Simulation summary

- a-HfO$_2$ (6.7 OH/nm²), surface Hf atom (bonded to 6 O, and to O of the adsorbate; 2.3 Å below the adsorbate-free surface's top heavy atom; one of 2 alike) beside intact adsorbed butanal, surface coverage 0.84 nm⁻²: r2SCAN ΔSCF on r2SCAN+rVV10 geometries (remark: its lab check passed, but had no case like this; one small patch, and a learned potential made the glass; its calibration, in a metal, may not carry over; a bond of the surface opens; less sure for a transition metal in a compound) Hf 4f7/2 XPS binding energy referred to the vacuum level of the surface before adsorption and calibrated to a single measured peak 21.00 eV